{"formula": "zinc blende indium(III) phosphide", "sg": "F-43m", "case": "Si_P, charge -1, atom: P with 4 In at 2.54 to 2.58 Å, 4.2 Å from the defect", "xc": "PBEsol ΔSCF on r²SCAN geometries", "remark": "such values missed their lab check, which had only other elements; one k-point can split like atoms by about 0.3 eV", "P 2p core-level shift (CLS) referenced to the ideal bulk crystal [eV]": -0.27}